DFT results

| Formula | Symmetry | Functional | Remark | Li2TaNbO6–Na2TaNbO6 mixing energy (C2 endmembers as reference) [meV per atom] |
|---|---|---|---|---|
| NaLiTaNbO6 | C2 | MACE-MPA-0 (machine-learned potential) | doubtful: the cell and its end members may not have kept one structure | -2.689 |